DFT results

r2SCAN+rVV10 predicts that Rb$_2$AgBi (space group Cmcm) has a 4p-projected electron count per Rb site in the occupied bands of 6.0, a centre of gravity of the occupied Rb 4p states with respect to the top of the valence band of -12.00 eV, a 4d-projected electron count per Ag site in the occupied bands of 9.9, a centre of gravity of the occupied Ag 4d states with respect to the top of the valence band of -3.80 eV, a 6s-projected electron count per Bi site in the occupied bands of 1.8 and a centre of gravity of the occupied Bi 6s states with respect to the top of the valence band of -9.63 eV.